DFT results

Within r²SCAN, Hf4Al3SiC7 [P3m1] is found to have a formation enthalpy of -0.64 eV/atom.

Within r²SCAN, rhombohedral TiAuGa [R3m, #160] is found to have a formation enthalpy of -0.44 eV/atom.

K4BeP2 [R-3m] was studied in r²SCAN, where its formation enthalpy equals -0.52 eV/atom.

Within PBEsol, tetragonal Ni₃CdZn₂Al₁₂ [P4/mmm, #123] is found to have a formation enthalpy of -0.21 eV/atom.

Within PBEsol, rhombohedral LiMo₂N₃ [R3̄m, #166] is found to have a formation enthalpy of -0.74 eV/atom.

rhombohedral WTeSe [R3m, #160] was studied in r2SCAN+rVV10, where its formation enthalpy equals -0.32 eV/atom.

Within r²SCAN, CaLa(PO4)F2 [Cc] is found to have a formation enthalpy of -3.56 eV/atom.

Within HSE06, Zr2Ta2O9 [Pm] is found to have a formation enthalpy of -3.23 eV/atom.